Computed values

r²SCAN predicts that tetragonal TlAlPo2 [I4/mcm] has a formation enthalpy of -0.37 eV atom⁻¹.
GGA-PBEsol predicts that orthorhombic ZnSnO3 [Pnc2] has a V/N of 11.0 A^3/atom.
TM predicts that the point defect Al_{Sn} (next to 3 S and 3 Se) in triclinic Pb3Sn3S4Se2 [P-1] (1-in-9 replacement) has a theoretical energy of the lowest unoccupied state relative to the highest occupied state of 0.000 eV.
r²SCAN gives In3Ga2P3Sb2 [F222] a unit-cell parameter a of 5.980 Å, a lattice parameter b of 5.978 Å, a c of 30.09 Å, a D_calc of 5.066 g/cm3, a ⟨d_NN⟩ of 2.548 Å and an average distance from P to its 4 nearest neighbors of 2.534 Å.